With LAK with a full core hole on r2SCAN geometries, we obtain for an O atom (neighbours Ga at 1.81 Å (which has 4 O), Ga at 1.86 Å (4 O), In at 2.08 Å (5 O)) in low-density a-InGaZnO4 model with ρ = 4.75 g·cm⁻³ (defect-free, melt-quenched sample 4, broadened by 1 eV, energy scale aligned to the experimental peak of ZnO) (remark: such values missed their lab check; a learned potential made the glass) a rising-edge energy at 0.25 Mb in the O K-edge absorption spectrum of 532.59 eV, a centre of gravity of the oxygen K-edge X-ray absorption spectrum over 528–548 eV of 538.65 eV, an O K-edge NEXAFS peak position (1st of 3) of 535.2 eV, an energy of the 2nd of 3 peaks in the O K-edge XANES of 538.9 eV and a position of the 3rd of 3 oxygen K-edge X-ray absorption peaks of 544.5 eV.